[DD-PBE0 on HSE06 geometries] zinc-blende GaAs (F-43m), B on Ga's site next to Ga on As's site, charge +1, spin 1/2, about Cs symmetry, nucleus: As with 4 Ga at 2.44 to 2.47 Å, 4.04 Å from the atom with the most spin, mean of 2 alike (remark: probably depends on the cell's size; the isotropic part lacks core polarization): ⁷⁵As isotropic hyperfine coupling constant a_iso = 34.3 MHz, ⁷⁵As dipolar hyperfine coupling A_dip (A∥ = A_iso + 2A_dip) = 25.4 MHz
[r²SCAN ΔSCF on r²SCAN+rVV10 geometries] amorphous Al2O3 with 7.2 OH per nm², surface Al atom (bonded to 5 O, and to N of the adsorbate; 1.8 Å below the adsorbate-free surface's top heavy atom) beside intact adsorbed W(NtBu)2(NMe2)2, coverage 0.45 per nm² (remark: its lab check passed, but had no case like this; one small patch, and a learned potential made the glass; the surface is metastable, as it has a lower form; its calibration, in a metal, may not carry over; at best metastable, as a reacted form is lower): Al 2p3/2 binding energy (referenced to the vacuum level of the adsorbate-free surface, calibrated to one measured line) = 79.42 eV